DFT results

iridium monosilicide [Pnma], vacancy-mediated migration of Mn, Ir sublattice, paired with V_Ir, lattice parameters b < a < c
functional: optB86b-vdW on r²SCAN geometries
remark: not checked against measurements; activation energies built on it missed their lab check
E<sub>m</sub> along [010]: 2.59 eV
E<sub>m</sub> (3D), upper bound: 2.75 eV
peak energy of the highest impurity–vacancy exchange step, measured from the most strongly bound impurity–vacancy pair: 2.59 eV

tantalum nitride [P-6m2], Be dissolved, chemical-potential range limited by precipitation of the pure elements or by vacancies forming spontaneously, without other compounds as competing phases
functional: PBEsol on r²SCAN geometries
remark: the same calculation in r2SCAN missed its lab check; may not be converged with the cell's size; this route is in doubt
equilibrium activation energy for diffusion by the N vacancy mechanism, relative to its most stable site (Ta-rich limit): 5.85 eV
N-rich equilibrium activation enthalpy of diffusion via V_N, with its most stable site as the zero of energy: 13.42 eV

CoSi [P213], interstitial Br, under 1 bar each of HBr and H2, if no compound forms
functional: r²SCAN+rVV10 on rescaled r²SCAN geometries
remark: not checked against measurements; the small cell strains the interstitial, raising its energy
log₁₀ c<sub>eq</sub> (dissolved Br atoms per host atom, T = 100 °C): -162.0
log₁₀ c<sub>eq</sub> (dissolved Br atoms per host atom, T = 400 °C): -92.1
log₁₀ c<sub>eq</sub> (dissolved Br atoms per host atom, T = 800 °C): -59.7

CH<sub>3</sub>CH(CH<sub>3</sub>)OH adsorbed on the (111) surface of rhodium precovered with 1.3 hfac per nm², 1.57 nm² cell, hfac: hexafluoroacetylacetonate
functional: r²SCAN+rVV10//rev-vdW-DF2
remark: the same calculation in rev-vdW-DF2 missed its lab check on clean surfaces; the slab's lower magnetic state isn't used
E<sub>ad</sub> (negative = bound): -1.57 eV

reaction AlH3(N(CH3)3)* → AlH3* + N(CH3)3* on Al/Ir-terminated IrAl(110) precovered with 6.8 Cl per nm², periodic surface cell of 1.02 square nanometres
functional: optB88-vdW//rev-vdW-DF2
remark: the same calculation in rev-vdW-DF2 missed its lab check on clean surfaces' barriers; it may split as it lands
forward barrier E<sub>a</sub>,fwd, referenced to the adsorbed reactant: 0.89 eV

amorphous indium gallium zinc oxide with an atomic ratio of In:Ga:Zn = 1:4:1, In atom (neighbours O at 2.06, 2.12 and 2.28 Å; nearest metal Ga at 2.80 Å; 1.72 Å from the defect) at an O vacancy with one H 3.0 Å away (charge 0; as a hydroxyl; the missing O was bonded to 1 In and 2 Ga; the metals nearest to the vacant site are Ga at 1.4 Å, In at 1.7 Å, Ga at 1.7 Å, Ga at 3.3 Å and Ga at 3.4 Å)
functional: LAK on r²SCAN geometries
remark: not checked against measurements; a learned potential made the glass; it may ionize in a larger cell; the isotropic part lacks core polarization
¹¹⁵In isotropic hyperfine coupling constant: 4237 MHz
smallest-magnitude principal value of the ¹¹⁵In hyperfine tensor: 4187 MHz
intermediate-magnitude principal value of the ¹¹⁵In hyperfine tensor: 4195 MHz
strongest principal hyperfine coupling to the indium-115 nucleus: 4330 MHz

regular O atom (as a self-trapping site) near the interface of amorphous Al2O3 on amorphous InGa3Zn2O8, 1.9 Å into the amorphous Al2O3 from interface 2, at a site bonded to 2 Al, Fermi level at the VBM of amorphous InGa3Zn2O8
functional: HISS
remark: one site in one model; not checked against measurements
E<sub>f</sub>(+2) vs. as-built neutral site: -2.65 eV
E<sub>f</sub>(+1) vs. as-built neutral site: -1.29 eV
E<sub>f</sub>(0) vs. as-built neutral site: 0.00 eV

zinc-blende GeSi, Tc substitutional on Si, an ordered alloy, charge 0, spin 1/2, about D2d symmetry, nucleus: Si with 4 Ge at 2.40 Å, 7.84 Å from the atom with the most spin, mean of 4 alike
functional: DD-PBE0 on HSE06 geometries
remark: the isotropic part lacks core polarization
²⁹Si isotropic hyperfine coupling constant: -1.36 MHz
²⁹Si anisotropic HFCC A<sub>aniso</sub> (A∥ = A<sub>iso</sub> + 2A_aniso): -0.25 MHz

aluminum arsenide [F-43m], Zn_i at the 90° Al-core Shockley partial, Burgers vector 1/6⟨112⟩, line along ⟨110⟩, glide plane (111), core structure: glide set, with the double-period reconstruction, one defect per 16.1 Å of line
functional: r2SCAN meta-GGA
remark: not checked against measurements
bulk defect level (+2/0) above E<sub>v</sub>: 1.06 eV

amorphous Ga-Zn oxide (Ga:Zn = 5:1), Ga atom (bonded to 4 O at 1.80 to 1.89 Å) (the lower in coupling of 2 such), defect-free, quenched sample 4
functional: r2SCAN meta-GGA
remark: such values missed their lab check; a learned potential made the glass
⁷¹Ga C_Q: 13.3 MHz
asymmetry parameter of the nuclear quadrupole interaction: 0.83

amorphous As2Se3, one H2 molecule, at one cell's bottleneck, centred 1.98 Å from the nearest atom of the undisturbed glass, closest contact H to Se 2.56 Å
functional: r²SCAN on r²SCAN+rVV10 geometries
remark: not checked against measurements; a learned potential made the glass
E<sub>a</sub> for permeation (highest transition state on the easiest route through the glass vs. the free gas): 0.63 eV
bottleneck energy of the easiest diffusion path through the glass, relative to the most stable site: 0.59 eV

near-interface trivalent silicon (two Si back bonds, one O back bond), HfSiO<sub>4</sub> on Si(001), 0.6 Å into the Si from interface 2, the lower (001) face of Si against HfSiO4, total charge 0, reaction: Si-H → bare Si + H on a nearby anion
functional: HSE06 + transition-state theory with a kT/h prefactor
remark: one path at one site in one model; this method missed its lab check
log10 of the zero-point-energy-corrected forward reaction frequency in Hz (s⁻¹) at 125 °C: -18.2
log10 of the zero-point-energy-corrected forward reaction frequency in Hz (s⁻¹) at 400 °C: -5.2
log10 of the backward rate constant in s⁻¹, including ZPE correction, at 125 °C: 6.3
log10 of the backward rate constant in s⁻¹, including ZPE correction, at 400 °C: 9.2